wurtzite-derived magnesium germanium nitride, -2% biaxial strain in the (001) plane | DFT (LDA) | harmonic average of the effective mass of holes over crystal directions: 0.664 mₑ | strain energy Es: 10.86 meV atom⁻¹ | average in-plane stress (σxx + σyy)/2 (tensile > 0): -7.602 GPa
tetra-auricupride (AuCu), +0.5% biaxial strain in the (001) plane | EAM (force field) | strain energy Es: 0.282 meV atom⁻¹ | average in-plane stress (σxx + σyy)/2 (tensile > 0): 0.635 GPa